First-principles data

With r²SCAN, we obtain for polar orthorhombic (Pca21) HfO2 with V on 6.25% of the cation sites and N on 3.12% of the anion sites (stress-free, one quasi-random Hf30V2O62N2 cell, lowest unconstrained path found for polarization reversal in 32 formula units) (remark: not checked against measurements; the saddle is unconfirmed) a transition-state energy for polarization switching, relative to the initial polar state of 39.5 meV per formula unit.

With RPBE//r2SCAN+rVV10, we obtain for the etch step (*O)3Si(CH3) + HF(g) + H2O(g) → (*O)2SiF(CH3) + *OH + H2O(g) (HF breaking the Si-O back bond, with H2O as the proton's relay) on a-SiO2 with 4.1 Si-CH3 groups/nm² (reacting Si initially has nearest neighbors O at 1.62, 1.64 and 1.67 Å and C at 1.85 Å and loses its bond to the one at 1.62 Å, 1.45 nm² cell) (remark: r2SCAN+rVV10 missed its lab check on barriers; a better way to the gas may need less; may include the release of crowding strain; one patch of a glass that a learned potential made; one site of one small amorphous model) an overall energy barrier (largest increase from any state to a subsequent one, including desorption) of 1.27 eV.